Formula & Symmetry & Theory & Atomic volume [Å³/atom] \\
\hline
SnWO5 & Cm & PBEsol & 13 \\